First-principles data

Task: estimate the HSE06@PBE result for monoclinic Ga5AlN6 [#6].
Answer: calculated band gap 3.38 eV

Q: What does HSE03 give for an atomically thin sheet of Ga3As2N?
A: The calculated band gap is 1.04 eV.

Q: What does r²SCAN give for orthorhombic LaTiNO2 [#24]?
A: The calculated band gap is 1.63 eV.

Task: estimate the GFN1-xTB (tight binding) result for orthorhombic ordered Hf0.25Ti0.75O2 [#21] (-3% biaxial strain parallel to (001), zero out-of-plane strain).
Answer: calculated band gap 1.56 eV